First-principles data

Formula  Symmetry  System  Method  Volume [Å³ per atom]
Mo1 Nb2 S8 Ti1  Imm2  at p = 0.5 GPa  rev-vdW-DF2  18.6
Al1 Ni12 Si3  P4/mmm  -  DFT-HSE06  10.5
Ag1 Cu5 Ru2  P3m1  uniaxial strain ε = +1.5% along [0001]  DFT-r2SCAN  13.1
Cu1 Ni3 Pt4  P4/mmm  at p = 5 GPa  DFT-PBEsol  12.7